DFT results

We ran r²SCAN+rVV10 on rescaled rev-vdW-DF2 geometries on Ti_Si in TiSi(210) (Si/Ti termination, site depth 5.0 Å) (lattice parameters b < c < a) (remark: the same calculation in rev-vdW-DF2 missed its lab check on pure metals) and found that its substitution energy of Ti for Si relative to bulk Ti and bulk Si is 2.86 eV. We ran LAK on r²SCAN geometries on an O atom (bonded to 1 In and 3 Zn; 3.13 Å from the defect) at an O vacancy holding one H (charge -1; as H on metal; the missing O was bonded to 1 In and 3 Zn; nearest metals Zn at 1.5 Å, Zn at 1.9 Å, In at 2.2 Å, Zn at 2.7 Å and Zn at 2.9 Å) in amorphous In-Zn oxide (In:Zn = 1:3) (remark: such values missed their lab check; a learned potential made the glass; it may ionize in a larger cell; metals trap two of the electrons, and in HSE06 such forms are almost never as stable as charge +1; the sign means little, as η is near 1) and found that its ¹⁷O quadrupolar coupling constant C_Q is -2.49 MHz. When an O atom (bonded to 3 In; 3.05 Å from the defect) at an O vacancy holding one H (charge +1; as H on metal; the missing O was bonded to 4 In; nearest metals In at 2.0 Å, In at 2.1 Å, In at 2.2 Å, In at 2.9 Å and In at 3.5 Å) in amorphous form of In2O3 is calculated with r2SCAN (remark: such values missed their lab check; a learned potential made the glass), the ¹⁷O quadrupolar coupling constant C_Q is 5.07 MHz and the electric-field-gradient (EFG) asymmetry η is 0.40. When initially bare GaN(10-10), after adsorbing 6.1 HBr per nm² (0.99 nm² cell) is calculated with r²SCAN+rVV10, the N_broken (back bonds, per cell) is 0. We ran LAK on r²SCAN geometries on an O atom (bonded to 2 In and 2 Zn; 2.98 Å from the defect) at interstitial H (charge -1; as a hydroxyl; nearest metals Zn at 2.4 Å, In at 2.5 Å, Zn at 2.8 Å, Zn at 2.8 Å and Zn at 2.9 Å) in indium zinc oxide (amorphous, 2 In per 1 Zn) (remark: such values missed their lab check; a learned potential made the glass; it may ionize in a larger cell; metals trap two of the electrons, and in HSE06 such forms are almost never as stable as charge +1; includes a lasting rearrangement of the glass) and found that its ¹⁷O quadrupolar coupling constant C_Q is 2.19 MHz. We ran r2SCAN on B on Mg's site next to B on Mg's site in MgO in Fm-3m (charge +2, atom: Mg with 6 O at 2.00 to 2.19 Å and 1 B at 2.41 Å, 2.4 Å from the defect) and found that its ground-state Bader charge of Mg is 1.66 e and its Mg Bader charge variation ΔQ with respect to the perfect lattice is -0.01 e. We ran PBE0-D3(BJ)//ωB97X-D3(BJ) on the bimolecular gas-phase abstraction step GeH3 + InCl3 → GeH3Cl + InCl2 (remark: the same calculation in ωB97M-V missed its lab check on activation energies) and found that its enthalpy barrier at 298 K with respect to the free reactants on the doublet potential energy surface is -19.1 kJ/mol. When V_O defect in the interface region of a-Al2O3 on a-SiO2 (6.1 Å into the amorphous SiO2 from interface 1, total charge 0, reaction: among the atoms of Si-Si + H2O, a step that breaks O-H and forms Si-H) is calculated with r²SCAN+rVV10 (remark: one path at one site in one model; a more direct path may be much lower; may include a change elsewhere in the stack; the top is that of the reactants' approach, before the bond breaks; the bond breaks after this top; not checked against measurements), the ETS − E(site⁰) − E(H2O, gas) is -0.66 eV. When an N atom (in C6H16HfN2; bonded to 2 C and Hf; one of 2 alike) of the adsorbed product of the step O-H* + O-Hf(NEtMe)3* → (O)2Hf(NEtMe)2* + HNEtMe (earlier: Hf(NEtMe)4 binds at O-H and loses NEtMe as HNEtMe) on a-HfO2 functionalized with OH at 6.7 groups/nm² (adsorption density 0.84 nm⁻²) is calculated with r²SCAN+rVV10 (remark: one small patch, and a learned potential made the glass; the product may have lower forms), the d_min(N–C) is 1.44 angstrom, the largest bonded N–C distance is 1.46 angstrom, the nitrogen–hafnium bond length is 2.05 angstrom and the z − z(top heavy atom of the adsorbate-free surface) is 1.5 angstrom. We ran r2SCAN on cubic CSi in F-43m (isotropic in-plane tensile strain, (100) orientation, out-of-plane lattice spacing optimized) and found that its elastic strain energy per atom under a biaxial strain of 0.8% is 1.8 meV per atom, its elastic strain energy per atom under a biaxial strain of 2% is 11.4 meV per atom, its elastic strain energy per atom under a biaxial strain of 4% is 43.8 meV per atom, its elastic strain energy per atom under a biaxial strain of 6% is 94.9 meV per atom, its elastic strain energy per atom under a biaxial strain of 8% is 162.4 meV per atom and its elastic strain energy per atom under a biaxial strain of 10% is 244.5 meV per atom. When AlClI2/NiAl(100) (Al-terminated) is calculated with rev-vdW-DF2 (remark: this method missed its lab check; some starts fell apart, so it may be short-lived), the adsorption energy, with more negative values meaning stronger binding is -3.05 eV and the formation energy relative to Al(s), HCl(g), HI(g) and H2(g) is -5.85 eV. We ran PBEsol on HSE06 geometries on Mg on In's site with added H (charge 0; 3.8 Å into the bixbyite In2O3 from the interface; nearest its centre are H at 1.1 Å, Mg at 1.1 Å and O at 1.4 Å) in a stack of amorphous Al2O3 on the (001) surface of bixbyite In2O3 (remark: atoms' shifts narrowly missed their lab check; one small model of the interface) and found that its initial-state O 1s XPS shift produced by the defect at a single atomic site 1.4 Å from its center is 0.57 eV, its initial-state O 1s XPS shift produced by the defect at a single atomic site 1.7 Å from its center is -0.22 eV, its defect-induced ΔEB(O 1s) (initial state, averaged over 2 atoms 2.6 Å from the defect center) is -0.41 eV, its initial-state O 1s XPS shift produced by the defect at a single atomic site 2.7 Å from its center is -0.20 eV, its initial-state O 1s XPS shift produced by the defect at a single atomic site 2.9 Å from its center is -0.35 eV and its defect-induced ΔEB(In 3d) (initial state, one atom 3.3 Å from the defect center, lower of 2 distinct values there) is -0.03 eV. We ran transition-state theory with Eckart tunneling on PBE0-D3(BJ)//ωB97X-D3(BJ) on the reaction of Mo(OH)F5 with H2O to form Mo(OH)2F4 and HF in the gas phase (remark: the same calculation in ωB97M-V missed its lab check on rates) and found that its log10 k at 100 °C (high-pressure limit, k in cm³ molecule⁻¹ s⁻¹) is -22.0, its log10 k at 200 °C (high-pressure limit, k in cm³ molecule⁻¹ s⁻¹) is -20.4, its log10 k at 300 °C (high-pressure limit, k in cm³ molecule⁻¹ s⁻¹) is -19.4 and its log10 k at 400 °C (high-pressure limit, k in cm³ molecule⁻¹ s⁻¹) is -18.6. When the titanium-zinc pair (Ti_Al–Zn_Al) in AlN (charge +1, spin 1/2, about Cs symmetry, nucleus: Ti with 4 N at 1.89 to 1.93 Å, part of the defect, 4.95 Å from the atom with the most spin) is calculated with PBEsol on HSE06 geometries (remark: transition-metal guests' couplings missed their lab check), the isotropic part of the ⁴⁷Ti hyperfine tensor is -2.12 MHz and the dipolar hyperfine constant T for ⁴⁷Ti (A∥ = a_iso + 2T) is -0.21 MHz. We ran HSE06 on Ir on Zn's site in wurtzite ZnO in P63mc (charge +1, spin 1, about Cs symmetry, nucleus: Zn with 4 O at 1.96 to 1.97 Å, 3.43 Å from the atom with the most spin, mean of 2 alike) and found that its ⁶⁷Zn quadrupolar coupling constant CQ is 3.81 MHz, its EFG asymmetry (Vxx − Vyy)/Vzz is 0.03, its spin density integrated over the atom's Voronoi cell is 0.007 electrons, its l = 0 projected spin population in the atom's PAW sphere is 0.001 electrons, its local p-channel spin population (PAW-sphere projection) is 0.001 electrons and its integrated d spin density inside the atomic PAW sphere is 0.004 electrons. We ran DD-PBE0 on the N_O defect in a-Ga-Zn-O (Ga/Zn = 1/2) (site average, EF at the conduction-band edge, referenced to ½N2 and ½O2) (remark: a learned potential made the glass; not checked against measurements, and a related check on crystals missed; a single hole may be bound too weakly) and found that its formation energy in charge state 0 is 4.63 eV.